First-principles data

[DFT-HSE06] zincite (ZnO), nearest-neighbor Ag_Zn–N_O pair, charge -1, spin 1/2, about C3v symmetry, nucleus: Ag with 1 N at 2.14 Å and 3 O at 2.25 to 2.26 Å, part of the defect, 2.14 Å from the atom with the most spin (remark: transition-metal guests' couplings missed their lab check; the orbital term is left out, and may be large): smallest-magnitude principal value of the ¹⁰⁷Ag hyperfine tensor = -0.59 MHz, intermediate-magnitude principal value of the ¹⁰⁷Ag hyperfine tensor = -0.59 MHz, ¹⁰⁷Ag HFC tensor eigenvalue with the largest absolute value = -79.2 MHz, core-polarisation contribution to the isotropic ¹⁰⁷Ag hyperfine constant = 6.97 MHz